Calculated properties

Formula & Space group & System & Method & Remark & Highest zone-center phonon [cm-1] & experiment \\
\hline
Pb$_{2}$HfSnO$_{6}$ & No. 99 & - & MACE-MPA-0 (machine-learned potential) & without LO-TO splitting & 694 & - \\
Ru7Co & Im-3m & - & MACE-MPA-0 (machine-learned potential) & without LO-TO splitting & 203 & - \\
WTeO$_{6}$ & No. 99 & - & MACE-MPA-0 (machine-learned potential) & without LO-TO splitting & 879 & - \\
312 MAX phase Ti$_{3}$C$_{2}$Ge & - & under biaxial strain of +1.5% in the (0001) plane & r2SCAN & without LO-TO splitting & 660 & unstrained Ti3C2Ge (P63/mmc): highest zone-centre phonon 664 cm⁻¹ (highest Raman-active mode, A1g, Raman spectroscopy) \\